Simulation summary

Calculations on a neutral Se vacancy in Zr3Ti3CoSe2 (P31m) (27-atom cell) with HSE12 yield a density of states within about 0.4 eV of the Fermi energy of 0.531 states/eV per atom.

Calculations on the (100) facet of Na₂CdSiSe₄ (I4̄, no. 82) (13.4 Å film) with hybrid DFT (HSE06) yield a calculated energy band gap of 2.93 eV.

With DFT (LDA), we obtain for Co substituting for Mn in Mn2B (I4/mcm) (1 in 16) (remark: doubtful) a total magnetization of the cell of 0.004 μ_B.

With DFT (r2SCAN), we obtain for the (100) facet of La₅PSb₄ (I4/mmm, no. 139) (9.0 Å film) an ionization energy of 3.55 eV.